* bare Cu(111) slab, surface Cu atom (bonded to 9 Cu, and to N of the adsorbate; 0.2 Å above the adsorbate-free surface's top heavy atom) beside reacted (3-dimethylaminopropyl)dimethylindium (split into C6H15InN (on Cu) and CH3 (on Cu)), at a coverage of 1.14/nm²: r²SCAN+rVV10 (remark: other products may be lower) shortest Cu–Cu bond length 2.51 Å, longest Cu–Cu bond length 2.68 Å, substrate–adsorbate bond distance d(Cu–N) 2.22 Å